Calculated properties

amorphous In-Ga-Zn oxide (In:Ga:Zn = 1:1:2), O atom (bonded to 2 Ga and 1 Zn at 1.87 to 1.94 Å), defect-free, quenched sample 7 / HSE06 on r²SCAN geometries (remark: such values missed their lab check; a learned potential made the glass) / quadrupole coupling C_Q of ¹⁷O 5.15 MHz
hydroxyl-terminated α-Al2O3(0001) at a bridging OH coverage of 15.3 nm⁻², C atom (in a molecule with no bond to the surface; bonded to 4 C) of intact adsorbed tBuCOOH, coverage 0.73 per nm² / HSE06 ΔSCF on r²SCAN+rVV10 geometries / core-level C 1s binding energy (from the vacuum level of the adsorbate-free surface, calibrated to one measured line) 290.27 eV
bare Cu(111), C atom (bonded to H and 2 C; one of 2 alike) of intact adsorbed InCp, coverage 1.14 per nm² / r²SCAN ΔSCF on r²SCAN+rVV10 geometries (remark: not checked against measurements) / core-level C 1s binding-energy shift (relative to C bonded to H, 2 C and In in gaseous InCp, after adding the adsorbate-free surface's work function) -0.68 eV / initial-state part of the C 1s shift (relative to C bonded to H, 2 C and In in gaseous InCp, after adding the adsorbate-free surface's work function) 1.16 eV / final-state (screening) part of the C 1s shift (relative to C bonded to H, 2 C and In in gaseous InCp, after adding the adsorbate-free surface's work function) -1.84 eV
CH2NH* splitting into CH2* and NH* on the (110) facet of D0₂₃-ZrAl3, Al-terminated / optB88-vdW//rev-vdW-DF2 (remark: not checked against measurements) / reaction energy (each species adsorbed separately) -1.39 eV